* ZrAuIn (space group P63/mmc), (11-20) surface, 4.8 Å film: r²SCAN density of states within about 0.2 eV of the Fermi energy 1.045 states/eV per atom
* Cu1 Hf1 Ti1, thin film exposing the (110) face, about 11 Å thick, with palladium in place of the outermost copper: r²SCAN density of states within about 0.2 eV of the Fermi energy 0.660 states/eV per atom, spin polarization near EF 18.63 %, largest atomic spin magnetic moment 1.042 μ_B
* B2 Co3 Mn1 (space group Fmm2), (110) slab, 3.6 Å thick film: PBEsol density of states within about 0.2 eV of the Fermi energy 0.918 states/eV per atom, spin polarization near EF -23.27 %, largest atomic spin magnetic moment 3.085 μ_B
* Co1 Sc1 Zr2 (space group Pnma), (001) slab, 8.5 Å thick film: HSE06 density of states within about 0.2 eV of the Fermi energy 0.905 states/eV per atom